Calculated properties

AgHF₂ (silver bifluoride) (P6̄m2), (112̄0) surface; DFT-r2SCAN; surface energy γ 0.27 J/m2
KNbO₂(101̄1) surface (R3̄m); DFT-r2SCAN; surface energy γ 0.30 J/m2
Ni₄Cu₁₄Be₁₆TlBi (P4mm); DFT-PBEsol; V/N 10.6 A^3/atom
Rb₂ZnZrSeS₃ (Cm), elements: metals; DFT-r2SCAN; lowest formation energy of an A_B + B_A antisite defect pair 1.83 eV
Sr7Ag24BeF48 (Cm); DFT-HSE06; calculated E_gap 0.00 eV
Li₂Ba₃Cu₂MgGe₂SiS₁₂ (P1), P-for-S substitution (P_S); the study of a defect (r2SCAN, against HSE06's band edges); mid-gap defect formation energy in the most favourable chemical-potential limit 1.06 eV; acceptor-related emission peak energy 1.70 eV
Ca₂MgCdS₄ (P2/m); r2SCAN+rVV10; formation energy from the elements -1.83 eV atom⁻¹
Al₂CS (I4̄2d); DFT-r2SCAN; V/N 15.2 A^3/atom
Cu3HfSe4 (P-43m); DFT-r2SCAN; magnetization M 0.00 μB per atom
Zr₂Ir(100) surface (I4/mcm); DFT-r2SCAN; workfunction 3.76 eV
TcBr₃ (technetium tribromide) (Pmmn); r2SCAN+rVV10; formation energy from the elements -0.50 eV atom⁻¹
Tl₃InO₆ (Ibca); DFT-HSE06; formation energy from the elements -0.84 eV atom⁻¹
CaYSi₂Te₆(100) surface (P2₁); r2SCAN+rVV10 (remark: perhaps lowered by a distortion); surface energy γ 0.42 J/m2
Pb2MoTe2F26 (P-1); r2SCAN+rVV10; crystallographic density D_x 4.24 g/cc; E_compound − E_competing phases 38 meV per atom; cohesive energy of the solid 3.56 eV atom⁻¹
Zr₃Pt₂CuIn₂Sb (Cm), neutral Cu vacancy (V_Cu), Cu-rich growth conditions; DFT-r2SCAN; formation enthalpy 2.06 eV
MgBe3S4 (P63mc); DFT-r2SCAN; m_e* 0.48 m_0
CaLaBiHfO₆ (R3); DFT-HSE06; calculated smallest direct band-gap energy E_g,dir 4.37 eV; calculated band gap in the presence of spin-orbit coupling 3.81 eV
AgHgAl (P-3m1); DFT-r2SCAN; V/N 18.9 A^3/atom
Sc6Al4N3 (Cmcm); DFT-r2SCAN; crystallographic density D_x 3.46 g/cc; E_compound − E_competing phases 109 meV per atom; cohesive energy of the solid 5.25 eV atom⁻¹; total density of states (TDOS) at E_F 0.40 per eV per atom
RaGe4O9 (Pna21); DFT-r2SCAN; V/N 14.2 A^3/atom
PtBi₂ (platinum dibismuthide) (I4/mmm), (100) surface; r2SCAN+rVV10; workfunction 3.93 eV
BaSr2Sc6Zr6Sb6S3 (Immm); DFT-PBEsol; elastic shear modulus 38 GPa; elastic modulus (E) 97 GPa
La₃CuO₆(012) surface (P2/m); r2SCAN+U+rVV10; surface energy γ 1.18 J/m2
NpV₂O₆ (C2/m); DFT-HSE06; magnetization M 0.00 μB per atom